Computed values

| formula | system | method | remark | quadrupole coupling C_Q of ¹⁷O [MHz] |
|---|---|---|---|---|
| amorphous InGaZnO4 quenched at 3 K/ps | O atom (bonded to 1 In, 1 Ga and 2 Zn; 2.56 Å from the defect) at an O vacancy (charge +2; the missing O was bonded to 2 Ga and 2 Zn; nearest metals Ga at 2.1 Å, Zn at 2.2 Å, Zn at 2.3 Å, Ga at 2.3 Å and In at 3.4 Å) | LAK on r²SCAN geometries | such values missed their lab check; a learned potential made the glass | -3.64 |